We ran PBEsol on ZrTi2C (P63/mmc, hexagonal) and found that its unit cell dimension a is 3.031 angstrom, its unit-cell parameter c is 15.21 angstrom, its density ρ is 5.459 g/cc, its mean nearest-neighbor separation is 2.332 angstrom and its shortest nearest-neighbor distance is 2.099 angstrom.
We ran PBEsol on the Al_Mg defect in zinc blende magnesium selenide (F-43m, cubic) (3.7% Al doping) and found that its unit cell dimension a is 5.933 angstrom, its average nearest-neighbor distance at the 4-coordinate dopant site is 2.453 angstrom and its volume change per atom is -0.141 %.
When CsCl-type rhodium aluminide is calculated with r2SCAN, the density of states within about 0.2 eV of the Fermi energy is 0.242 states/eV per atom and the ⟨v_F⟩ is 6.148 10⁵ m/s.
When ScGa2AlO6 (R3, rhombohedral) is calculated with PW91, the volume per atom is 10 Å^3/atom.
When a (001) film of WMo (about 9 Å thick ({110} on the underlying cubic axes), with Nb for the outermost Mo) is calculated with PBE, the work function φ is 4.6 eV.
When the (11-20) surface of CaCd2As2 (P-3m1) (8.9 Å film) is calculated with HSE06@PBE, the EA is 3.7 eV.
We ran rSCAN on Zr2HfGeO8 (I-4, tetragonal) (remark: doubtful: it includes the strain energy of another functional's geometry) and found that its formation energy from the elements is -3.4 eV per atom.
We ran PBEsol on a (001)-oriented surface of PdSeS (P21/c, monoclinic) (5.8 Å slab) and found that its γ_surf is 0.4 J/m^2.